| compound | case | method | remark | result |
|---|---|---|---|---|
| densified amorphous SiO2 | one CO2 molecule, at one cell's lowest site, centred 2.66 Å from the nearest atom of the undisturbed glass, closest contact C to O 2.73 Å | r2SCAN+rVV10 | not checked against measurements; the glass is a bond-switching model | solution energy E_sol (gas-phase reference, negative = bound) -0.30 eV; ZPE correction to the solution energy 0.03 eV |
| mono-Cl-terminated Si(100)-(2×1) (one Cl bonded to each dimer atom) | etch step (*Si)2(*SiCl)SiCl + Cl(g) → (*Si)(*SiCl)SiCl2 + *Si• (Cl• breaking the Si-Si back bond), surface area of 1.18 nm² per cell | rev-vdW-DF2//r2SCAN+rVV10 | not checked against measurements; its electronic state is in doubt; other bonds change too; without the halogen atom's spin-orbit coupling | reaction energy from the separated reactants to the product -1.44 eV |